Calculated properties

When Fm-3m ThP(100) on P-4m2 CdZnTe2(001) [zincblende (100)] is calculated with r2SCAN+rVV10, the minimum atom–atom distance between film and substrate is 2.34 Å and the interfacial dipole energy is -1.12 eV.

We ran r2SCAN+rVV10 on a film of TiRu(111) on lanthanum fluoride selenide (0001) and found that its minimum atom–atom distance between film and substrate is 2.59 Å and its interfacial dipole energy is -0.55 eV.

We ran r2SCAN+rVV10 on a film of Ti$_{3}$O(0001) on tin diselenide (0001) and found that its minimum atom–atom distance between film and substrate is 2.37 Å and its interfacial dipole energy is -0.79 eV.

When a film of LiPd(0001) on antimony telluride (0001) is calculated with r2SCAN+rVV10, the minimum atom–atom distance between film and substrate is 2.61 Å and the interfacial dipole energy is 0.61 eV.